Simulation summary

| compound | space group | system | functional | energy cost of the most favorable two-atom site exchange from a machine learning interatomic potential, in cells relaxed by that potential and not by DFT [eV] | E(lowest other ordering) − E(crystal) from an ML potential (ML-relaxed cells without DFT relaxation, smallest cells only unless clearly negative in another) [meV/atom] |
|---|---|---|---|---|---|
| Sc3AlO6 | R-3, No. 148 | pair: Al Sc | a learned potential | 0.93 | 42 |
| AlGe2Bi | I-42d | pair: Al Ge | a learned potential | 0.15 | -53 |